MACE-MPA-0 (machine-learned potential) gives a sheet of BiSbTe3 (P2/m) (3 layers) (remark: doubtful: it includes the strain energy of another functional's geometry) a cleavage energy of 0.03 J/m2.

PBE gives the (010) surface of Ag2CdSn (P21/m) (9.6 Å film) a work function of 4.19 eV.

PET-OMAD-S (machine-learned potential) gives Ge_{Al} (site 2 of 2) in Al₂In₄N₅P (Cm) (1 of 4 replaced) a substitution energy of 2.40 eV.

PET-OMat-S+D3(BJ) (machine-learned potential) predicts that AgBiS2 (R-3m) has a formation energy of -0.25 eV/atom. Measurements on AgBiS2 (phase not stated) find a formation enthalpy of -118.6 kJ/mol (298 K, EMF).

PBE gives Zn substituting for Ga in GaAlAsBi (R3m) (1 in 7) (remark: doubtful: it includes the strain energy of another functional's geometry) a substitution energy of 0.06 eV.

optB88-vdW predicts that In₄CuAg (110) (Cmme) (7.0 Å thick film) (remark: doubtful) has a density of states within about 0.2 eV of the Fermi level of 0.399 states/eV per atom.

PBE gives GaTa₂Sc₂As (110) (F222) (6.8 Å thick film) a mean distance to the nearest neighbour of 2.715 Å, a distance between the film's outermost nuclei of 5.524 Å and a shortest distance between two atoms of 2.638 Å.

HSE06@PBE predicts that LaNaOSe (11-20) (R3m) (6.0 Å thick film) has an electron affinity of 2.22 eV.

PBEsol gives Ni₃Fe₂TiO₈ (C2/m) (remark: doubtful) a formation energy of -1.44 eV/atom.

PW91 gives bcc Fe (111) (9.8 Å thick film) (remark: doubtful: it includes the strain energy of another functional's geometry) a surface energy of 2.93 J/m2. When Fe (Im-3m) is measured, the mean surface energy is 2.1 J/m² (generally measured just below the melting point).

revPBE gives B₂NP (11-20) (R3m) (5.8 Å thick film) a calculated smallest direct gap of 1.235 eV.

PBEsol predicts that neutral Oᵢ in SnZn₄SiO₈ (I-4) (supercell of 28 atoms) has a largest shift of a host atom of 0.462 Å.

PBE gives Ga_{Al} (next to 6 Al, 2 Co, 2 Rh and 4 Ru) in Al₆CoRhRu₄ (P4mm) (doped with 8.33% gallium) (remark: doubtful) a density of states within about 0.4 eV of the Fermi level of 0.537 states/eV per atom.

PBE gives neutral C_{Si} (site 2 of 2) in WSiC₂ (P3m1) (32-atom supercell, elemental reference states) (remark: doubtful: it includes the strain energy of another functional's geometry) a formation energy of 3.43 eV.

PBEsol predicts that F_{O} (4-fold site) in hexagonal GaInO₃ (doped with 16.7% fluorine) has a lattice constant a of 3.346 Å, a lattice constant c of 12.70 Å, a mean distance from the doped site to its 4 nearest neighbours of 2.359 Å and a change in volume per atom of 6.413 %.

PET-OMAD-S (machine-learned potential) predicts that Nb_{Mo} (site 2 of 2) in MoN (P6₃/mmc) (1 of 16 replaced) has a substitution energy of -1.36 eV.